First-principles data

Calculations on Ga₂Al₃As₅ (gallium aluminum arsenide) (space group #160) (-1.5% biaxial strain in the (10-10) plane) with PET-OMat-S (machine-learned potential) yield a ΔE vs. the undeformed cell of 4.761 meV per atom and an average of the two in-plane principal stresses (tension taken as positive) of -2.135 GPa.

With MACE-MPA-0 (machine-learned potential), we obtain for SnSSe (space group #9) (-1.6% uniaxial strain along [010]) a ΔE vs. the undeformed cell of 0.269 meV per atom and a uniaxial stress σ (positive in tension) of -0.182 GPa.

With MACE-MPA-0 (machine-learned potential), we obtain for CoNi₃B₂ (cobalt nickel boride) (space group #5) (-3.6% biaxial strain in the (100) plane) a ΔE vs. the undeformed cell of 26.90 meV per atom and an average of the two in-plane principal stresses (tension taken as positive) of -13.71 GPa.

With rigid-ion Morse (force field), we obtain for Mn2CoO3 (space group Immm) (-1.6% biaxial strain in the (001) plane) a ΔE vs. the undeformed cell of 4.713 meV per atom and an average of the two in-plane principal stresses (tension taken as positive) of -4.598 GPa.

With PBE+D3(BJ), we obtain for Bi₅SbTe₆ (space group #156) (+1.5% biaxial strain in the (0001) plane) a ΔE vs. the undeformed cell of 2.814 meV per atom and an average of the two in-plane principal stresses (tension taken as positive) of 0.913 GPa.

Calculations on the Ag-Al compound AgAl (space group #187) (+2% biaxial strain in the (0001) plane) with EAM (force field) (remark: doubtful: it relaxed to a cell whose proportions differ from the given one's by over 8%) yield a ΔE vs. the undeformed cell of 7.628 meV per atom and an average of the two in-plane principal stresses (tension taken as positive) of 3.340 GPa.

Calculations on Cs₃ZnCl₅ (cesium zinc chloride) (space group #140) (-1.5% uniaxial strain along [110]) with DFT (PBEsol) yield a ΔE vs. the undeformed cell of 0.537 meV per atom and a uniaxial stress σ (positive in tension) of -0.275 GPa.

Calculations on hexagonal diamond (carbon) (-4.5% biaxial strain in the (10-10) plane) with non-SCC DFTB (tight binding) yield a ΔE vs. the undeformed cell of 110.8 meV per atom and an average of the two in-plane principal stresses (tension taken as positive) of -76.64 GPa.